First-principles data

formula  space group  functional  highest polar LO phonon frequency [cm⁻¹]
CaCuN  P4<sub>2</sub>/mmc, tetragonal  DFT-r2SCAN  784
Ba2NdSbO6  R-3  DFT-r2SCAN  697
CaHAsO<sub>4</sub>·2H<sub>2</sub>O  Cc, monoclinic  r2SCAN and r2SCAN+rVV10  3604
BaLa2(Te3O8)(TeO3)2  C2/c  DFT-r2SCAN  815
TaMnIrAl  F-43m, cubic  DFT-r2SCAN  362
TlCu(SeO4)(OH)  P21/m  r2SCAN and HSE06  3663
dysprosium orthoaluminate perovskite  -  DFT-r2SCAN  759
orthorhombic calcium zirconium trioxide  -  DFT-r2SCAN  726
MnGe<sub>2</sub>F<sub>6</sub>  P2<sub>1</sub>/c, monoclinic  r2SCAN+U and HSE06  578
NaScSi<sub>2</sub>O<sub>6</sub> pyroxene  -  DFT-r2SCAN  1150
zirconium nitride fluoride  R-3m, rhombohedral  DFT-r2SCAN  742
Sr<sub>2</sub>AlO<sub>3</sub>F  P4/nmm, tetragonal  DFT-r2SCAN  743